DFT results

Within r²SCAN on HSE06 geometries, a silver-on-zinc substitution paired with a magnesium-on-zinc substitution in B4 OZn (charge +1, spin 1, about C1 symmetry, nucleus: Zn with 4 O at 1.95 to 2.02 Å, 3.41 Å from the atom with the most spin) is found to have a quadrupole coupling eQVzz/h of ⁶⁷Zn of 10.3 MHz and a net spin on the atom (in its Voronoi cell) of 0.008 electrons.